Computed values

*Al(CH3)3F → *Al(CH3)3 + *F over Mo(111) by harmonic transition-state theory on rev-vdW-DF2 (remark: this method missed its lab check on barriers; the saddle is mainly another motion than the bond's breaking) → log10 of the forward rate constant in s⁻¹ (200 °C) 10.6, log10 of the forward rate constant in s⁻¹ (300 °C) 10.9, log10 of the forward rate constant in s⁻¹ (400 °C) 11.1, log10 of the backward rate constant in s⁻¹ (300 °C, per site at unit coverages) 1.0
reaction Ru(EtCp)* → Ru(cyclo[C(CH2CH3)CCHCHCH])* + H* on Ru(10-15) by harmonic transition-state theory on r2SCAN+rVV10//rev-vdW-DF2 (remark: the same calculation in rev-vdW-DF2 missed its lab check on barriers; the barrier may be far too high, as the path may not begin at the reactant's lowest pose) → log10 of the forward rate constant in s⁻¹ (200 °C) 2.7, log10 of the forward rate constant in s⁻¹ (300 °C) 4.6, log10 of the forward rate constant in s⁻¹ (400 °C) 6.0, log10 of the backward rate constant in s⁻¹ (300 °C, per site at unit coverages) 4.0